Cu2MoO4 [I-4] (element: Cu, temperature: 600, vacancies: 0) was studied in PET-MAD corrected by r2SCAN, by classical dynamics, where its log₁₀ D*_Cu (600 K, perfect crystal, MD with DFT-corrected potential, value or upper limit) equals -6.54 cm²/s, its log10 partial ionic conductivity of copper at 600 K with no defects introduced (DFT-corrected force-field MD, value or upper bound) equals -1.67 S/cm and its Arrhenius activation energy of copper diffusivity in the pristine bulk crystal from MD simulations using a DFT-corrected machine-learning potential equals 0.68 eV. Within PET-MAD corrected by r2SCAN, by classical dynamics, CuMo2O6 [No. 2] (element: Cu, temperature: 600, vacancies: 0) is found to have a log₁₀ D*_Cu (600 K, perfect crystal, MD with DFT-corrected potential, value or upper limit) of -5.16 cm²/s and an Arrhenius activation energy of copper diffusivity in the pristine bulk crystal from MD simulations using a DFT-corrected machine-learning potential of 0.28 eV.